Calculated properties

Q: What does a mean-field microkinetic model on r²SCAN+rVV10//rev-vdW-DF2 (worse than guessing on published processes) give for thermal ALD of Ni2Si on Ni-terminated δ-Ni2Si(100) (axes b < a < c) from Ni(EtCp)2, then SiH3CH3 (doses: 10 Pa for 2 s then 100 Pa for 10 s, with 5 s purges) (remark: this model missed its lab check; growth from the precursor alone may be false; the model has no sink for the precursor's carbon, so any that stays limits growth; saturation is unsure, as dense layers rebuild the surface; no growth of Ni2Si, with solid SiC favoured; that may be false, as this functional puts deposition too far uphill)?
A: The net Ni atom uptake per ALD cycle at 100 °C is 0.00 atoms/nm² and the net Si atom uptake per ALD cycle at 100 °C is 0.00 atoms/nm².

Q: What does r²SCAN+rVV10 give for a Cl atom (in AlCl3HHfO2; bonded to Hf; one of 2 alike) of the adsorbed product of the step Al-O-H* + HfCl4 → Al-O-HfCl3* + HCl (earlier: AlMe3 monomer binds at O-H and loses Me as CH4, then H2O replaces the grafted group's Me with OH, releasing CH4 (twice)) on (101) face of alpha-cristobalite SiO2 carrying 4.9 hydroxyls per square nanometre as single silanols (surface coverage 0.61 nm⁻²) (remark: the product may have lower forms)?
A: The chlorine–hafnium bond length is 2.36 Å and the perpendicular height above the outermost heavy atom of the adsorbate-free substrate is 1.2 Å.

Q: What does PBE0-D3(BJ) give for the gas-phase reaction TiCl3(OPh) → TiCl3 + OPh (remark: not checked against measurements)?
A: The DH_298 (bond dissociation enthalpy) is 307.4 kJ mol⁻¹ and the entropy of reaction at 298 K and 1 bar is 167 J/(mol K).

Q: What does HSE06 hybrid DFT give for a Ga vacancy defect in β-Ga2O3 (C2/m, No. 12) (charge -1, spin 1, on the Ga site with 4 O at a mean 1.84 Å, about C2h symmetry, nucleus: Ga with 4 O at 1.82 to 1.88 Å, 3.24 Å from the atom with the most spin, mean of 4 alike) (remark: the isotropic part lacks core polarization)?
A: The Fermi contact term for ⁶⁹Ga is -1.53 MHz and the Ga-69 dipolar hyperfine constant A_dip (A∥ = A_iso + 2A_dip) is 0.20 MHz.